Simulation summary

monoclinic ZrO2 (space group P21/c) / DFT (PBEsol) / d_min(Zr–any atom) 2.044 Å
Zr2N2O (space group P21/m), started as P21/m / DFT (PBE) / d_min(Zr–any atom) 2.020 Å